DFT results

- Co2RhNi2Al5 (P4mm): SevenNet-l3i5 (machine-learned potential) mean atomic volume 12.3 Å3/atom
- BaAuBi (P63/mmc): LDA formation energy from the elements -0.82 eV per atom
- monoclinic LiAsO2 (P21/m, monoclinic): rev-vdW-DF2 formation energy from the elements -1.63 eV per atom
- orthorhombic Sc2O3 (Pbcn, orthorhombic): r²SCAN formation energy from the elements -3.80 eV per atom; vs experiment: Sc2O3 (cubic, Ia-3): formation enthalpy -1909 kJ/mol
- tetragonal TaCr4Al3 (P4/mmm, tetragonal): r²SCAN magnetic moment 1.18 Bohr magnetons per atom
- WNi4Pd2Zn (P-4m2): MACE-MPA-0 (machine-learned potential) B0 180 GPa
- tetragonal MnPtPd2 (P4/mmm, tetragonal), using the MnPtNi2 cell parameters: r²SCAN average DOS within approximately ±0.2 eV of the Fermi level 0.620 states/eV per atom, avg. Fermi velocity vF 4.882 10⁵ m/s, spin polarisation near the Fermi level -1.35 %, maximum site-projected spin moment 3.841 μ_B
- tetragonal Rb2NbBr2I4 (I4/mmm, tetragonal): PBEsol formation energy from the elements -1.23 eV per atom
- hexagonal BaInP (P63/mmc, hexagonal): PET-OMat-S (machine-learned potential) elastic stiffness constant C11 31.31 GPa, elastic stiffness constant C12 38.24 GPa, elastic stiffness constant C13 19.16 GPa, elastic stiffness constant C33 61.45 GPa, elastic stiffness constant C44 19.14 GPa
- LaY2Co2B2O3 (I4/mmm): r2SCAN+rVV10 average DOS within approximately ±0.2 eV of the Fermi level 0.288 states/eV per atom
- tetragonal Ti2Co4CuRh (P4/mmm, tetragonal), pressurized to 10 GPa: r²SCAN (remark: doubtful) average DOS within approximately ±0.4 eV of the Fermi level 0.495 states/eV per atom, spin polarisation near the Fermi level -75.09 %, maximum site-projected spin moment 1.757 μ_B
- Cr3Al2B2 (Cmmm), +2% biaxial strain in the (001) plane, other dimensions held: PET-OMat-S (machine-learned potential) (remark: not the ground state) E_strained − E_unstrained 11.13 meV per atom, average in-plane stress (tensile positive) 7.891 GPa
- Fe5Co2Ni5 (C2/m): r²SCAN a-axis length 10.97 Å, unit-cell parameter b 3.608 Å, lattice constant c 7.664 Å, density 8.559 g/cm3, average nearest-neighbor distance 2.453 Å, ∠(a, c) of the conventional cell 117.9 °
- orthorhombic TlVF8 (Amm2, orthorhombic), using the TlNbF8 cell parameters: DSH threshold energy for strong absorption (10 per micrometer) 7.239 eV, 589 nm reflectivity 5.462 %, n at 589 nm 1.610, k at 589 nm 0.000, n at 193 nm 1.915, k at 193 nm 0.000
- orthorhombic La3Pb7 (Cmmm, orthorhombic): HSE06 mean atomic volume 30.9 Å3/atom
- orthorhombic Ni2SbPO8 (Imm2, orthorhombic): r2SCAN+rVV10 magnetic moment 0.17 Bohr magnetons per atom